* neutral H atom interacting with a neutral Nb atom in vacuum, lowest electronic state found, classical scattering by the repulsive part of the potential, Nb striking H at rest, by laboratory energy: scalar-relativistic r²SCAN (remark: not checked against measurements) nuclear stopping cross section (at 9317 eV) 217 eV Å², nuclear stopping cross section (at 27951 eV) 301 eV Å², nuclear stopping cross section (at 93169 eV) 333 eV Å², nuclear stopping cross section (at 279507 eV) 315 eV Å²
* neutral Sr atom interacting with a neutral Bi atom in vacuum, lowest electronic state found, classical scattering by the repulsive part of the potential, Sr striking Bi at rest, by laboratory energy: scalar-relativistic r²SCAN (remark: not checked against measurements) nuclear stopping cross section (at 142 eV) 353 eV Å², nuclear stopping cross section (at 426 eV) 657 eV Å², nuclear stopping cross section (at 1419 eV) 1220 eV Å², nuclear stopping cross section (at 4258 eV) 2000 eV Å²
* neutral Zn atom interacting with a neutral Nb atom in vacuum, lowest electronic state found, classical scattering by the repulsive part of the potential, Nb striking Zn at rest, by laboratory energy: scalar-relativistic r²SCAN (remark: not checked against measurements) nuclear stopping cross section (at 242 eV) 482 eV Å², nuclear stopping cross section (at 726 eV) 891 eV Å², nuclear stopping cross section (at 2421 eV) 1650 eV Å², nuclear stopping cross section (at 7263 eV) 2660 eV Å²
* neutral Na atom interacting with a neutral V atom in vacuum, lowest electronic state found, classical scattering by the repulsive part of the potential, V striking Na at rest, by laboratory energy: scalar-relativistic r²SCAN (remark: not checked against measurements) nuclear stopping cross section (at 322 eV) 393 eV Å², nuclear stopping cross section (at 965 eV) 619 eV Å², nuclear stopping cross section (at 3216 eV) 950 eV Å², nuclear stopping cross section (at 9648 eV) 1260 eV Å²
* neutral Cs atom interacting with a neutral Hf atom in vacuum, lowest electronic state found, classical scattering by the repulsive part of the potential, Hf striking Cs at rest, by laboratory energy: scalar-relativistic r²SCAN (remark: not checked against measurements) nuclear stopping cross section (at 234 eV) 685 eV Å², nuclear stopping cross section (at 703 eV) 1300 eV Å², nuclear stopping cross section (at 2343 eV) 2430 eV Å², nuclear stopping cross section (at 7029 eV) 4090 eV Å²
* neutral Cd atom interacting with a neutral Hg atom in vacuum, lowest electronic state found, classical scattering by the repulsive part of the potential, Hg striking Cd at rest, by laboratory energy: scalar-relativistic r²SCAN (remark: not checked against measurements) nuclear stopping cross section (at 278 eV) 751 eV Å², nuclear stopping cross section (at 835 eV) 1460 eV Å², nuclear stopping cross section (at 2784 eV) 2790 eV Å², nuclear stopping cross section (at 8353 eV) 4710 eV Å²
* neutral Ti atom interacting with a neutral Pd atom in vacuum, lowest electronic state found, classical scattering by the repulsive part of the potential, Ti striking Pd at rest, by laboratory energy: scalar-relativistic r²SCAN (remark: not checked against measurements) nuclear stopping cross section (at 145 eV) 235 eV Å², nuclear stopping cross section (at 435 eV) 450 eV Å², nuclear stopping cross section (at 1450 eV) 845 eV Å², nuclear stopping cross section (at 4349 eV) 1300 eV Å²
* neutral Cd atom interacting with a neutral Os atom in vacuum, lowest electronic state found, classical scattering by the repulsive part of the potential, Cd striking Os at rest, by laboratory energy: scalar-relativistic r²SCAN (remark: not checked against measurements) nuclear stopping cross section (at 159 eV) 404 eV Å², nuclear stopping cross section (at 477 eV) 785 eV Å², nuclear stopping cross section (at 1591 eV) 1530 eV Å², nuclear stopping cross section (at 4773 eV) 2600 eV Å²
* an isolated pair of neutral C and Ne atoms, lowest electronic state found, classical scattering by the repulsive part of the potential, Ne striking C at rest, by laboratory energy: scalar-relativistic r²SCAN (remark: not checked against measurements) nuclear stopping cross section (at 268 eV) 169 eV Å², nuclear stopping cross section (at 804 eV) 270 eV Å², nuclear stopping cross section (at 2680 eV) 361 eV Å², nuclear stopping cross section (at 8040 eV) 359 eV Å²
* neutral Cu atom interacting with a neutral Rb atom in vacuum, lowest electronic state found, classical scattering by the repulsive part of the potential, Rb striking Cu at rest, by laboratory energy: scalar-relativistic r²SCAN (remark: not checked against measurements) nuclear stopping cross section (at 234 eV) 438 eV Å², nuclear stopping cross section (at 703 eV) 824 eV Å², nuclear stopping cross section (at 2345 eV) 1560 eV Å², nuclear stopping cross section (at 7035 eV) 2430 eV Å²
* an isolated pair of neutral C and Hf atoms, lowest electronic state found, classical scattering by the repulsive part of the potential, C striking Hf at rest, by laboratory energy: scalar-relativistic r²SCAN (remark: not checked against measurements) nuclear stopping cross section (at 107 eV) 32.2 eV Å², nuclear stopping cross section (at 320 eV) 58.7 eV Å², nuclear stopping cross section (at 1067 eV) 97.5 eV Å², nuclear stopping cross section (at 3202 eV) 137 eV Å²
* neutral Kr atom interacting with a neutral Te atom in vacuum, lowest electronic state found, classical scattering by the repulsive part of the potential, Kr striking Te at rest, by laboratory energy: scalar-relativistic r²SCAN (remark: not checked against measurements) nuclear stopping cross section (at 166 eV) 433 eV Å², nuclear stopping cross section (at 497 eV) 795 eV Å², nuclear stopping cross section (at 1657 eV) 1450 eV Å², nuclear stopping cross section (at 4970 eV) 2270 eV Å²
* neutral H atom interacting with a neutral Sc atom in vacuum, lowest electronic state found, classical scattering by the repulsive part of the potential, Sc striking H at rest, by laboratory energy: scalar-relativistic r²SCAN (remark: not checked against measurements) nuclear stopping cross section (at 4560 eV) 159 eV Å², nuclear stopping cross section (at 13680 eV) 208 eV Å², nuclear stopping cross section (at 45599 eV) 208 eV Å², nuclear stopping cross section (at 136797 eV) 165 eV Å²
* neutral C atom interacting with a neutral Cu atom in vacuum, lowest electronic state found, classical scattering by the repulsive part of the potential, C striking Cu at rest, by laboratory energy: scalar-relativistic r²SCAN (remark: not checked against measurements) nuclear stopping cross section (at 119 eV) 59.3 eV Å², nuclear stopping cross section (at 357 eV) 103 eV Å², nuclear stopping cross section (at 1189 eV) 165 eV Å², nuclear stopping cross section (at 3567 eV) 204 eV Å²
* neutral Zr atom interacting with a neutral La atom in vacuum, lowest electronic state found, classical scattering by the repulsive part of the potential, La striking Zr at rest, by laboratory energy: scalar-relativistic r²SCAN (remark: not checked against measurements) nuclear stopping cross section (at 252 eV) 665 eV Å², nuclear stopping cross section (at 757 eV) 1270 eV Å², nuclear stopping cross section (at 2523 eV) 2320 eV Å², nuclear stopping cross section (at 7568 eV) 3750 eV Å²
* neutral As atom interacting with a neutral Re atom in vacuum, lowest electronic state found, classical scattering by the repulsive part of the potential, As striking Re at rest, by laboratory energy: scalar-relativistic r²SCAN (remark: not checked against measurements) nuclear stopping cross section (at 140 eV) 270 eV Å², nuclear stopping cross section (at 421 eV) 520 eV Å², nuclear stopping cross section (at 1402 eV) 979 eV Å², nuclear stopping cross section (at 4207 eV) 1650 eV Å²
* neutral Co atom interacting with a neutral Sb atom in vacuum, lowest electronic state found, classical scattering by the repulsive part of the potential, Sb striking Co at rest, by laboratory energy: scalar-relativistic r²SCAN (remark: not checked against measurements) nuclear stopping cross section (at 307 eV) 588 eV Å², nuclear stopping cross section (at 920 eV) 1120 eV Å², nuclear stopping cross section (at 3066 eV) 2010 eV Å², nuclear stopping cross section (at 9198 eV) 3210 eV Å²
* an isolated pair of neutral Fe and Cu atoms, lowest electronic state found, classical scattering by the repulsive part of the potential, Fe striking Cu at rest, by laboratory energy: scalar-relativistic r²SCAN (remark: not checked against measurements) nuclear stopping cross section (at 188 eV) 305 eV Å², nuclear stopping cross section (at 564 eV) 563 eV Å², nuclear stopping cross section (at 1879 eV) 998 eV Å², nuclear stopping cross section (at 5636 eV) 1590 eV Å²
* neutral Pd atom interacting with a neutral I atom in vacuum, lowest electronic state found, classical scattering by the repulsive part of the potential, I striking Pd at rest, by laboratory energy: scalar-relativistic r²SCAN (remark: not checked against measurements) nuclear stopping cross section (at 219 eV) 580 eV Å², nuclear stopping cross section (at 658 eV) 1150 eV Å², nuclear stopping cross section (at 2192 eV) 2180 eV Å², nuclear stopping cross section (at 6577 eV) 3550 eV Å²
* neutral He atom interacting with a neutral W atom in vacuum, lowest electronic state found, classical scattering by the repulsive part of the potential, He striking W at rest, by laboratory energy: scalar-relativistic r²SCAN (remark: not checked against measurements) nuclear stopping cross section (at 102 eV) 7.41 eV Å², nuclear stopping cross section (at 307 eV) 11.6 eV Å², nuclear stopping cross section (at 1022 eV) 16.6 eV Å², nuclear stopping cross section (at 3065 eV) 20.0 eV Å²
* an isolated pair of neutral Se and Hf atoms, lowest electronic state found, classical scattering by the repulsive part of the potential, Hf striking Se at rest, by laboratory energy: scalar-relativistic r²SCAN (remark: not checked against measurements) nuclear stopping cross section (at 326 eV) 661 eV Å², nuclear stopping cross section (at 978 eV) 1260 eV Å², nuclear stopping cross section (at 3260 eV) 2360 eV Å², nuclear stopping cross section (at 9781 eV) 3970 eV Å²
* an isolated pair of neutral Be and Pt atoms, lowest electronic state found, classical scattering by the repulsive part of the potential, Pt striking Be at rest, by laboratory energy: scalar-relativistic r²SCAN (remark: not checked against measurements) nuclear stopping cross section (at 2265 eV) 460 eV Å², nuclear stopping cross section (at 6794 eV) 786 eV Å², nuclear stopping cross section (at 22647 eV) 1230 eV Å², nuclear stopping cross section (at 67940 eV) 1640 eV Å²
* neutral Cr atom interacting with a neutral Pt atom in vacuum, lowest electronic state found, classical scattering by the repulsive part of the potential, Pt striking Cr at rest, by laboratory energy: scalar-relativistic r²SCAN (remark: not checked against measurements) nuclear stopping cross section (at 475 eV) 653 eV Å², nuclear stopping cross section (at 1426 eV) 1280 eV Å², nuclear stopping cross section (at 4752 eV) 2470 eV Å², nuclear stopping cross section (at 14256 eV) 4080 eV Å²
* an isolated pair of neutral H and K atoms, lowest electronic state found, classical scattering by the repulsive part of the potential, H striking K at rest, by laboratory energy: scalar-relativistic r²SCAN (remark: not checked against measurements) nuclear stopping cross section (at 103 eV) 4.18 eV Å², nuclear stopping cross section (at 308 eV) 5.18 eV Å², nuclear stopping cross section (at 1026 eV) 4.86 eV Å², nuclear stopping cross section (at 3077 eV) 3.78 eV Å²
* neutral Ne atom interacting with a neutral Mg atom in vacuum, lowest electronic state found, classical scattering by the repulsive part of the potential, Mg striking Ne at rest, by laboratory energy: scalar-relativistic r²SCAN (remark: not checked against measurements) nuclear stopping cross section (at 220 eV) 248 eV Å², nuclear stopping cross section (at 661 eV) 379 eV Å², nuclear stopping cross section (at 2204 eV) 508 eV Å², nuclear stopping cross section (at 6613 eV) 606 eV Å²
* an isolated pair of neutral Se and Pb atoms, lowest electronic state found, classical scattering by the repulsive part of the potential, Pb striking Se at rest, by laboratory energy: scalar-relativistic r²SCAN (remark: not checked against measurements) nuclear stopping cross section (at 362 eV) 746 eV Å², nuclear stopping cross section (at 1087 eV) 1450 eV Å², nuclear stopping cross section (at 3624 eV) 2770 eV Å², nuclear stopping cross section (at 10871 eV) 4550 eV Å²
* neutral Mn atom interacting with a neutral Ru atom in vacuum, lowest electronic state found, classical scattering by the repulsive part of the potential, Ru striking Mn at rest, by laboratory energy: scalar-relativistic r²SCAN (remark: not checked against measurements) nuclear stopping cross section (at 284 eV) 464 eV Å², nuclear stopping cross section (at 852 eV) 912 eV Å², nuclear stopping cross section (at 2840 eV) 1760 eV Å², nuclear stopping cross section (at 8519 eV) 2800 eV Å²
* an isolated pair of neutral Nb and Os atoms, lowest electronic state found, classical scattering by the repulsive part of the potential, Os striking Nb at rest, by laboratory energy: scalar-relativistic r²SCAN (remark: not checked against measurements) nuclear stopping cross section (at 305 eV) 630 eV Å², nuclear stopping cross section (at 914 eV) 1300 eV Å², nuclear stopping cross section (at 3048 eV) 2600 eV Å², nuclear stopping cross section (at 9143 eV) 4360 eV Å²
* an isolated pair of neutral Be and Nb atoms, lowest electronic state found, classical scattering by the repulsive part of the potential, Nb striking Be at rest, by laboratory energy: scalar-relativistic r²SCAN (remark: not checked against measurements) nuclear stopping cross section (at 1131 eV) 407 eV Å², nuclear stopping cross section (at 3393 eV) 658 eV Å², nuclear stopping cross section (at 11309 eV) 965 eV Å², nuclear stopping cross section (at 33927 eV) 1160 eV Å²
* neutral Sc atom interacting with a neutral Cr atom in vacuum, lowest electronic state found, classical scattering by the repulsive part of the potential, Sc striking Cr at rest, by laboratory energy: scalar-relativistic r²SCAN (remark: not checked against measurements) nuclear stopping cross section (at 186 eV) 277 eV Å², nuclear stopping cross section (at 559 eV) 503 eV Å², nuclear stopping cross section (at 1865 eV) 903 eV Å², nuclear stopping cross section (at 5594 eV) 1300 eV Å²
* neutral F atom interacting with a neutral Mo atom in vacuum, lowest electronic state found, classical scattering by the repulsive part of the potential, Mo striking F at rest, by laboratory energy: scalar-relativistic r²SCAN (remark: not checked against measurements) nuclear stopping cross section (at 605 eV) 449 eV Å², nuclear stopping cross section (at 1815 eV) 820 eV Å², nuclear stopping cross section (at 6050 eV) 1420 eV Å², nuclear stopping cross section (at 18151 eV) 1950 eV Å²
* neutral Si atom interacting with a neutral Lu atom in vacuum, lowest electronic state found, classical scattering by the repulsive part of the potential, Lu striking Si at rest, by laboratory energy: scalar-relativistic r²SCAN (remark: not checked against measurements) nuclear stopping cross section (at 723 eV) 674 eV Å², nuclear stopping cross section (at 2169 eV) 1230 eV Å², nuclear stopping cross section (at 7230 eV) 2100 eV Å², nuclear stopping cross section (at 21690 eV) 3200 eV Å²